First-principles data

When TlMo2S4 in P-3m1 is calculated with r²SCAN, the volume is 20.2 Å³ per atom.

When CuGa2SbTe2 in I-4m2 is calculated with r²SCAN, the volume is 27.9 Å³ per atom.